Simulation summary

DFT (r2SCAN) run on triclinic NaBiTi2O6 (space group No. 1) (remark: without LO-TO splitting) finished: highest phonon wavenumber at q = 0 (without LO–TO splitting) = 888 cm^-1
r2SCAN+rVV10 run on monoclinic Ca(ClO2)2 (space group No. 12) (remark: without LO-TO splitting) finished: highest phonon wavenumber at q = 0 (without LO–TO splitting) = 826 cm^-1